{"formula": "CrAlO2Cl2", "sg": "Pmm2, No. 25", "case": "2D form, 2-layer stack", "xc": "PBE", "highest spin magnetic moment among all atomic sites [μ_B]": 3.064}